{"formula": "Au5Cu6Zn", "sg": "Immm", "case": "(001) surface, 17.7 Å film", "xc": "r²SCAN+D4", "work function [eV]": 4.8}
{"formula": "Pb3O4", "sg": "P4_2/mbc, tetragonal", "case": "bismuth dopant on a lead site (Bi_{Pb}) (6-fold site), substitution level 1/12", "experiment": "undoped Pb3O4 (red lead, P42/mbc): band gap 2.25 eV", "xc": "HSE06", "remark": "doubtful", "calculated maximum bandgap in the neighbourhood of the Fermi energy [eV]": 0.658}
{"formula": "CaMgIn(001)", "sg": "P4/nmm, tetragonal", "case": "16.4-Å-thick slab", "xc": "HSE06", "remark": "doubtful: it includes the strain energy of another functional's geometry", "surface energy σ [J/m²]": 0.5}
{"formula": "WTiMo2S8", "sg": "Pmm2, orthorhombic", "case": "antimony dopant on a molybdenum site (Sb_{Mo}) (site 2 of 2), substitution level 1/4", "xc": "PET-OMAD-S (machine-learned potential)", "remark": "doubtful: it includes the strain energy of another functional's geometry", "substitutional energy [eV]": 4.1}
{"formula": "BaLaAu4(100)", "sg": "I-4m2, tetragonal", "case": "6.3-Å-thick slab", "xc": "HISS", "calculated band gap E_g [eV]": 0.0}
{"formula": "BaO6Cl2", "sg": "Fdd2, orthorhombic", "case": "fluorine dopant on an oxygen site (F_{O}) (site 2 of 3), substitution level 1/24", "xc": "PBEsol", "total spin moment per cell [Bohr magnetons]": 1, "maximum spin magnetic moment on a single atom [Bohr magnetons]": 0.217}
{"formula": "Nb2GaC", "sg": "R-3m", "case": "(11-20) surface, 4.7 Å film", "xc": "PET-OMat-S (machine-learned potential)", "surface energy σ [J/m²]": 2.3}
{"formula": "Ba2HgPSb", "sg": "P-1, triclinic", "case": "neutral interstitial oxygen atom (O_{i}), 30-atom simulation cell, with respect to the elemental phases", "xc": "WC", "remark": "doubtful: it includes the strain energy of another functional's geometry", "energy of formation [eV]": -2.7}
{"formula": "MnCu2Ga(110)", "sg": "Fm-3m, cubic", "case": "4.1-Å-thick slab", "xc": "SevenNet-l3i5 (machine-learned potential)", "surface energy σ [J/m²]": 1.1}
{"formula": "Sc5RhPd4", "sg": "P4/mmm", "case": "(110) surface, 9.2 Å film", "xc": "HSE06", "remark": "doubtful: it includes the strain energy of another functional's geometry", "surface energy σ [J/m²]": 1.3}
{"formula": "Zr2AlN(11-20)", "sg": "R-3m, rhombohedral", "case": "8.0-Å-thick slab", "xc": "r²SCAN+rVV10", "mean density of states in a window of roughly ±0.2 eV centred on E_F [states/eV per atom]": 0.510}
{"formula": "RuCo5Cu2", "sg": "P-6m2, hexagonal", "case": "gold dopant on a copper site (Au_{Cu}), Au doping level: 12.5%", "xc": "PBEsol", "mean density of states in a window of roughly ±0.4 eV centred on E_F [states/eV per atom]": 1.015, "degree of spin polarisation around E_F [%]": -33.91, "total spin moment per cell [Bohr magnetons]": 31.46, "maximum spin magnetic moment on a single atom [Bohr magnetons]": 1.636}